Simulation summary

GaNTi$_3$ in P4/mbm by PBEsol (remark: without LO-TO splitting) → highest phonon wavenumber at q = 0 (without LO–TO splitting) 661 cm-1
L12 MnNi$_3$ in Pm$\bar{3}$m by PBEsol → magnetization M 1.13 μB/atom; vs expt.: saturation moment per atom = 1.015 μB (ordered, annealed 3 weeks at 470 C, extrapolated to infinite field and 0 K, specific magnetization)